First-principles data

MS1 gives antiperovskite La3CSn a computed band-gap energy of 0.00 eV.